r²SCAN-D4//ωB97X-D3(BJ) gives gas-phase GaCl<sub>2</sub>(NC<sub>4</sub>H<sub>8</sub>) fragmentation yielding GaCl<sub>2</sub> and NC<sub>4</sub>H<sub>8</sub> (ligand: pyrrolidino) (remark: not checked against measurements) a BDE(0 K) of 2.82 eV.